Simulation summary

compound	space group	theory	energy of formation [eV per atom]
HgGe2S2	R-3m	PBEsol	-0.20